[DFT (PBEsol)] tetragonal Al₂Cu₃Ta in P4/mmm: lowest optical phonon at the zone centre (negative if imaginary) = 104.8 cm⁻¹
[DFT (r2SCAN)] monoclinic Li₂SiSe₃ in Cc: lowest optical phonon at the zone centre (negative if imaginary) = 60.64 cm⁻¹